Simulation summary

Task: estimate the r2SCAN result for NbGe in P2_12_12_1.
Answer: average Bader charge of Nb 0.84 e and average Bader charge of Ge -0.84 e

Task: estimate the r2SCAN+rVV10 result for C12H12Cl4N2O2Pu in P-1.
Answer: average Bader charge of N -1.35 e, average Bader charge of H 0.20 e, average Bader charge of Pu 2.58 e, average Bader charge of C 0.17 e, average Bader charge of O -0.79 e and average Bader charge of Cl -0.68 e

Q: What does r2SCAN give for AmCm3Zr4O14 in R-3m?
A: The average Bader charge of Am is 2.11 e, the ⟨q_Bader⟩(Cm) is 2.16 e, the average Bader charge of Zr is 2.68 e and the average Bader charge of O is -1.38 e.

Q: What does r2SCAN+rVV10 give for lanthanum ditelluride in Pma2?
A: The average Bader charge of La is 1.71 e and the average Bader charge of Te is -0.86 e.

Task: estimate the r2SCAN result for MgZr in P-3m1.
Answer: average Bader charge of Mg 0.48 e

Q: What does r2SCAN give for Ce2Te4O11Cl2 in P-1?
A: The average Bader charge of Ce is 2.52 e, the average Bader charge of Te is 2.40 e, the average Bader charge of Cl is -0.69 e and the average Bader charge of O is -1.20 e.

Q: What does r2SCAN give for Co2RuAl3 in P4/mmm?
A: The average Bader charge of Co is -1.84 e, the average Bader charge of Ru is -2.32 e and the average Bader charge of Al is 2.00 e.

Task: estimate the r2SCAN result for LaMg2Ge2 in I4/mmm.
Answer: average Bader charge of La 1.43 e, average Bader charge of Mg 1.49 e and average Bader charge of Ge -2.21 e

Q: What does r2SCAN give for AgGa7 in Fm-3m?
A: The average Bader charge of Ag is -0.19 e and the average Bader charge of Ga is 0.03 e.

Task: estimate the r2SCAN result for Eu5(BO3)3F in Pnma.
Answer: average Bader charge of Eu 1.62 e, average Bader charge of B 2.38 e, average Bader charge of O -1.60 e and average Bader charge of F -0.85 e

Task: estimate the r2SCAN result for cuspidine-type Pr4Ga2O9.
Answer: average Bader charge of Pr 2.24 e, average Bader charge of Ga 1.88 e and average Bader charge of O -1.41 e

Task: estimate the r2SCAN result for cadmium oxide in Pm-3m.
Answer: average Bader charge of Cd 1.20 e and average Bader charge of O -1.20 e

Task: estimate the r2SCAN+rVV10 result for Rb2AgCaI5 in Cmc2_1.
Answer: average Bader charge of Rb 0.83 e, average Bader charge of Ag 0.29 e, average Bader charge of Ca 1.53 e and average Bader charge of I -0.70 e

Q: What does r2SCAN+rVV10 give for NiAs-type lanthanum monoiodide?
A: The average Bader charge of La is 0.88 e and the average Bader charge of I is -0.88 e.

Task: estimate the r2SCAN result for CsNaBe2F6 in C2/c.
Answer: average Bader charge of Cs 0.93 e, average Bader charge of Na 0.92 e, average Bader charge of Be 1.79 e and average Bader charge of F -0.90 e

Q: What does r2SCAN+rVV10 give for 1T-tantalum disulfide?
A: The average Bader charge of Ta is 1.96 e and the average Bader charge of S is -0.98 e.

Task: estimate the r2SCAN result for Ba2Ag3Sn5 in P-4m2.
Answer: average Bader charge of Ba 1.30 e, average Bader charge of Ag -0.38 e and average Bader charge of Sn -0.29 e

Q: What does r2SCAN give for Sc9In3O2 in P-3m1?
A: The average Bader charge of Sc is 1.20 e, the average Bader charge of In is -2.41 e and the average Bader charge of O is -1.61 e.

Q: What does r2SCAN give for Ba2Zn6GaAl in C2/m?
A: The average Bader charge of Ba is 1.21 e, the average Bader charge of Zn is -0.41 e, the average Bader charge of Ga is -0.44 e and the average Bader charge of Al is 0.52 e.

Q: What does r2SCAN give for Ti2Ir3In in P4/mmm?
A: The average Bader charge of Ti is 1.58 e, the average Bader charge of Ir is -1.29 e and the average Bader charge of In is 0.72 e.

Task: estimate the r2SCAN+rVV10 result for ordered Hf0.75Ti0.25Bi in Pmmn.
Answer: average Bader charge of Hf 0.90 e, average Bader charge of Ti 0.91 e and average Bader charge of Bi -0.90 e

Q: What does r2SCAN give for Y3InAl3 in C2/m?
A: The average Bader charge of Y is 1.48 e, the average Bader charge of In is -1.53 e and the average Bader charge of Al is -0.97 e.

Q: What does r2SCAN give for SrRhGeN in P4/nmm?
A: The average Bader charge of Sr is 1.51 e, the average Bader charge of Rh is -0.56 e, the average Bader charge of Ge is 0.76 e and the average Bader charge of N is -1.71 e.

Q: What does r2SCAN give for CaAu6In5 in C2/m?
A: The average Bader charge of Ca is 1.48 e, the average Bader charge of Au is -0.84 e and the average Bader charge of In is 0.71 e.